With r2SCAN, we obtain for the F-B pair (F_O–B_Si) in low quartz (SiO₂) (remark: B_Si–F_O(-2) has rearranged away from the named sites) a binding energy Eb (isolated defects minus complex) for (B_Si–F_O)[2-] from B_Si[-] + F_O[-] of -0.92 eV.

With HSE06, we obtain for the Sc-La pair (Sc_Hf–La_Hf) in o-HfO₂ in Pca2₁ a binding energy Eb (isolated defects minus complex) for (La_Hf–Sc_Hf)[2-] from La_Hf[-] + Sc_Hf[-] of -0.11 eV.

Calculations on the Si-Hf pair (Si_Zr–Hf_Zr) in m-ZrO₂ with PBE0 (remark: some electrons of Hf_Zr–Si_Zr(-2) may be the host's own; some electrons of Si_Zr(-2) may be the host's own) yield a binding energy Eb (isolated defects minus complex) for (Hf_Zr–Si_Zr)[2-] from Hf_Zr[0] + Si_Zr[2-] of 0.02 eV.

Calculations on the C-P pair (Cᵢ–P_Si) in 4H-SiC with HSE06 yield a binding energy Eb (isolated defects minus complex) for p-type limit, EF = Ev of -1.21 eV, a binding energy Eb (isolated defects minus complex) for EF = Ev + Eg/2 of 0.41 eV, a binding energy Eb (isolated defects minus complex) for n-type limit, EF = Ec of 2.08 eV and a binding energy Eb (isolated defects minus complex) for neutral pair from neutral constituents of 1.98 eV.

With HSE06, we obtain for the H-N pair (Hᵢ–N_O) in β-Ga₂O₃ in C2/m (remark: N_O–H_i(+5) may not be converged) a binding energy Eb (isolated defects minus complex) for Fermi level at the host's own trapped hole's level of -1.10 eV.

Calculations on a vacancy of O next to interstitial H in rutile GeO2 in P42/mnm with r2SCAN (remark: the atom fills the vacancy) yield a binding energy Eb (isolated defects minus complex) for (V_O–Hᵢ)[+] from V_O[0] + Hᵢ[+] of 1.35 eV.

With PBE0, we obtain for Cl on O's site next to interstitial O in alpha-Al2O3 in R-3c a binding energy Eb (isolated defects minus complex) for (Cl_O–Oᵢ)[2+] from Cl_O[+] + Oᵢ[+] of 0.06 eV, a binding energy Eb (isolated defects minus complex) for (Cl_O–Oᵢ)[+] from Cl_O[+] + Oᵢ[0] of 0.41 eV and a binding energy Eb (isolated defects minus complex) for (Cl_O–Oᵢ)[-] from Cl_O[+] + Oᵢ[2-] of 1.27 eV.

Calculations on the H-vacancy pair (Hᵢ–V_Ga) in InGaZnO₄ in P2/m (ordered alloy) with HSE06 (remark: the host may rearrange around v_Ga–H_i(0); the host may rearrange around v_Ga(0); v_Ga can rearrange into a lower defect) yield a binding energy Eb (isolated defects minus complex) for neutral pair from neutral constituents of 3.21 eV.

With PBE0, we obtain for the La-Al pair (La_Zr–Al_Hf) in HfZrO₄ in Pc (ordered alloy) (remark: Al_Hf–La_Zr can rearrange into a lower defect) a binding energy Eb (isolated defects minus complex) for (Al_Hf–La_Zr)[2-] from Al_Hf[-] + La_Zr[-] of 0.14 eV.

With r2SCAN, we obtain for the vacancy-Zn pair (V_Ga–Zn_Ga) in wurtzite GaN in P6₃mc (remark: Zn_Ga–v_Ga(0) can rearrange into a lower defect; the host may rearrange around Zn_Ga–v_Ga(0); Zn_Ga–v_Ga can rearrange into a lower defect) a binding energy Eb (isolated defects minus complex) for (Zn_Ga–V_Ga)[0] from Zn_Ga[-] + V_Ga[+] of 0.42 eV.